First-principles data

Q: What does DFT (r2SCAN) give for Ag3BaSb2 (P6/mmm)?
A: The E_f is -0.22 eV atom⁻¹.

Task: estimate the DFT (r2SCAN) result for GeLiNiRh (F-43m).
Answer: E_f -0.48 eV atom⁻¹

Task: estimate the r2SCAN+rVV10 result for tellurium trioxide (R-3c).
Answer: E_f -1.01 eV atom⁻¹
Experimentally, TeO3 (R-3c) has a formation enthalpy of -0.902 eV/atom (298 K).

Task: estimate the DFT (r2SCAN) result for CuNaTe (Pnma).
Answer: E_f -0.57 eV atom⁻¹

Q: What does r2SCAN+rVV10 give for CaKS4Ta (Pnma)?
A: The E_f is -1.60 eV atom⁻¹.

Task: estimate the DFT (r2SCAN) result for P2SrZn2 (P-3m1).
Answer: E_f -0.84 eV atom⁻¹

Task: estimate the r2SCAN+D4 result for BrCuSeZn (Pmmn).
Answer: E_f -0.56 eV atom⁻¹

Q: What does DFT (r2SCAN) give for LiBa2CuP2 (Pnma)?
A: The E_f is -0.98 eV atom⁻¹.

Q: What does r2SCAN+rVV10 give for BeGeK2S4 (I-42m)?
A: The E_f is -1.09 eV atom⁻¹.

Task: estimate the hybrid DFT (HSE06) result for Sr3PbSe2S2 (I4/mmm).
Answer: E_f -1.87 eV atom⁻¹

Q: What does DFT (r2SCAN) give for MgZn2-type CaCd2?
A: The E_f is -0.37 eV atom⁻¹.

Task: estimate the r2SCAN+rVV10 result for Ba3BiN (P63/mmc).
Answer: E_f -1.09 eV atom⁻¹

Task: estimate the rev-vdW-DF2 result for cesium hexachlorogermanate (Fm-3m).
Answer: E_f -1.60 eV atom⁻¹
Experimentally, it has a formation enthalpy of -1451 kJ/mol, or -1.671 eV/atom (single crystal, 298 K).

Task: estimate the DFT (PBEsol) result for Tc3Zr (Fm-3m).
Answer: E_f -0.05 eV atom⁻¹

Q: What does r2SCAN+rVV10 give for Ti2O4·3H2O (C2)?
A: The E_f is -1.96 eV atom⁻¹.

Q: What does DFT (r2SCAN) give for LiLuMgN2 (P3m1)?
A: The E_f is -1.27 eV atom⁻¹.